Formula & System & Theory & Remark & ⁷¹Ga QCC (C_Q) [MHz] & Asymmetry parameter η of the electric field gradient tensor \\
\hline
amorphous InGaZnO4 & Ga atom (bonded to 4 O; 3.74 Å from the defect) at interstitial H (charge -1; as H on metal; nearest metals Zn at 1.7 Å, Zn at 1.7 Å, In at 2.6 Å, Ga at 3.3 Å and Zn at 3.3 Å) & r2SCAN & such values missed their lab check; a learned potential made the glass; usually not the lowest form at this charge & 8.5 & 0.82 \\